| compound | space group | system | functional | result |
|---|---|---|---|---|
| open-framework Si (Si24) | Cmcm, #63 | substitutional selenium (Se(Si)) | the study of a defect (r2SCAN, against HSE06's band edges) | ΔH_f of the defect at E_F = E_VBM + E_g/2 in its most favorable growth limit 1.88 eV; defect formation energy at mid-gap on the lowest-energy site under the most favorable growth conditions 1.85 eV |
| high-temperature GeS2 | - | boron dopant on a germanium site (B(Ge)) | the study of a defect (r2SCAN+rVV10, against HSE06's band edges, with one trapped carrier's self-interaction removed) | ΔH_f of the defect at E_F = E_VBM + E_g/2 in its most favorable growth limit 0.52 eV |
| C6 F4 O2 | P21/c, #14 | nitrogen dopant on a fluorine site (N(F)) | the study of a defect (r2SCAN+rVV10, against HSE06's band edges) | ΔH_f of the defect at E_F = E_VBM + E_g/2 in its most favorable growth limit 2.87 eV |
| Si2ON2 | Cmc21 | interstitial Fe | the study of a defect (r2SCAN, against HSE06's band edges) | ΔH_f of the defect at E_F = E_VBM + E_g/2 in its most favorable growth limit 3.50 eV; interstitial E_f at E_F = E_g/2 (elemental chemical potential) 3.50 eV |
| beta-FeP4 | - | carbon interstitial defect (C(i)) | the study of a defect (r2SCAN, against HSE06's band edges) | ΔH_f of the defect at E_F = E_VBM + E_g/2 in its most favorable growth limit 4.10 eV; interstitial E_f at E_F = E_g/2 (elemental chemical potential) 4.10 eV |
| Sr4Sn4O11 | P1 | interstitial Cu | the study of a defect (r2SCAN, against HSE06's band edges) | ΔH_f of the defect at E_F = E_VBM + E_g/2 in its most favorable growth limit 2.51 eV; interstitial E_f at E_F = E_g/2 (elemental chemical potential) 2.51 eV |
| Cd2Ge2AsP3 | C2 | Ga on Ge's site | the study of a defect (r2SCAN, against HSE06's band edges) | ΔH_f of the defect at E_F = E_VBM + E_g/2 in its most favorable growth limit 0.26 eV; defect formation energy at mid-gap on the lowest-energy site under the most favorable growth conditions 0.26 eV |
| Cu2Al2Se3S | C2 | Si on S's site | the study of a defect (r2SCAN, against HSE06's band edges) | ΔH_f of the defect at E_F = E_VBM + E_g/2 in its most favorable growth limit 2.72 eV |
| rhombohedral LaAlO3 | R-3c | interstitial Ca | the study of a defect (r2SCAN, against HSE06's band edges, with one trapped carrier's self-interaction removed) | ΔH_f of the defect at E_F = E_VBM + E_g/2 in its most favorable growth limit 6.27 eV; interstitial E_f at E_F = E_g/2 (elemental chemical potential) 5.46 eV |
| β-Bi2Ti4O11 | - | vanadium dopant on a titanium site | the study of a defect (r2SCAN, against HSE06's band edges) | ΔH_f of the defect at E_F = E_VBM + E_g/2 in its most favorable growth limit -0.14 eV |
| Al3 N4 Y1 | Cm, #8 | manganese dopant on an aluminum site (Mn(Al)) | the study of a defect (r2SCAN, against HSE06's band edges) | ΔH_f of the defect at E_F = E_VBM + E_g/2 in its most favorable growth limit 0.43 eV |
| Zn8Se7S | F-43m | P on Se's site | the study of a defect (r2SCAN, against HSE06's band edges) | ΔH_f of the defect at E_F = E_VBM + E_g/2 in its most favorable growth limit 0.45 eV; defect formation energy at mid-gap on the lowest-energy site under the most favorable growth conditions 0.45 eV |